Crystal & Symmetry & Case & Method & Formation energy [eV per atom] & experiment \\
\hline
tricopper germanide & P6$_{3}$/mmc & - & r2SCAN meta-GGA & 0.0 & - \\
Al$_{3}$GaSb$_{4}$ & P$\bar{4}$3m & - & r²SCAN+rVV10 & -0.2 & - \\
CuZr$_{3}$O & Cmcm & - & r²SCAN+rVV10 & -1.3 & - \\
LaNi3PdGa & P2/m & - & r2SCAN meta-GGA & -0.5 & - \\
Nb$_{3}$S$_{4}$ & P6$_{3}$/m & - & r2SCAN meta-GGA & -1.3 & - \\
Ga$_{2}$Co$_{3}$Mn$_{3}$ & Pmmm & - & r2SCAN meta-GGA & -0.2 & - \\
Hf$_{7}$CaO$_{15}$ & P1 & - & r2SCAN meta-GGA & -3.7 & - \\
4H-zinc(II) sulfide & P6$_{3}$mc & - & r²SCAN+rVV10 & -1.0 & ZnS (zincblende, F-43m): formation enthalpy = -205 kJ/mol (298 K) \\
MoSi2-type ZnTi$_{2}$ & - & - & r2SCAN meta-GGA & -0.2 & - \\
Zn$_{5}$Fe$_{2}$ & C2/m & - & r2SCAN meta-GGA & 0.0 & - \\
Zr2GeTe & P63/mmc & - & r²SCAN+rVV10 & -0.8 & - \\
Sr16Nb8PO24N7 & P2/m & - & r2SCAN meta-GGA & -2.6 & - \\
AuPd$_{2}$H$_{2}$ & I4/mmm & - & r2SCAN meta-GGA & -0.1 & - \\
Al4Ti12N7 & P63mc & no spin & r2SCAN meta-GGA & -1.4 & - \\
HoNiGe3 & Cmmm & - & r2SCAN meta-GGA & -0.6 & - \\
Cd$_{16}$Hg$_{8}$Mg$_{8}$OSe$_{31}$ & Cm & - & HSEsol & -0.8 & - \\
In$_{8}$WP$_{7}$F$_{48}$ & P$\bar{1}$ & - & r2SCAN meta-GGA & -2.6 & - \\
InAsSe & Pnma & - & r²SCANh & -0.4 & - \\
Ta3O2 & P4/mmm & - & r2SCAN meta-GGA & -1.5 & - \\
minrecordite (CaZnC$_{2}$O$_{6}$) & - & - & r²SCAN+U & -2.1 & - \\
In$_{2}$Te$_{2}$Se & Cc & - & r²SCAN+rVV10 & -0.5 & - \\
Ir$_{2}$Zr$_{2}$Ca & P4/mbm & - & r2SCAN meta-GGA & -0.7 & - \\
In2Se5 & C2/m & - & r²SCAN+rVV10 & -0.4 & - \\
beta-mercury(II) sulfide & F$\bar{4}$3m & - & r²SCAN+rVV10 & -0.2 & formation enthalpy = -53.55 kJ/mol (black, 298.15 K) \\
Zr2Pd2Au & Cmcm & - & r2SCAN meta-GGA & -0.7 & - \\
Np$_{3}$Te$_{4}$ & I$\bar{4}$3d & - & r²SCAN+rVV10 & -1.3 & - \\
CrVO4-type vanadium(III) orthophosphate & Cmcm & - & HSE06 hybrid DFT & -2.6 & - \\
eta2-AlCu & - & - & r2SCAN meta-GGA & -0.2 & formation enthalpy = -9.8 kcal/mol, or -0.212 eV/atom (298 K) \\
WVTa & Imma & - & r2SCAN meta-GGA & -0.1 & - \\
ZnTi$_{3}$O & Pm$\bar{3}$m & - & r2SCAN meta-GGA & -1.2 & - \\
LiZr5Te10 & P-1 & - & r²SCAN+rVV10 & -1.1 & - \\
α-zinc metaphosphate & - & - & r2SCAN meta-GGA & -2.2 & ZnP2O6 (phase not stated): formation enthalpy = -497.9 kcal/mol, or -2.399 eV/atom (single crystal, 298.15 K) \\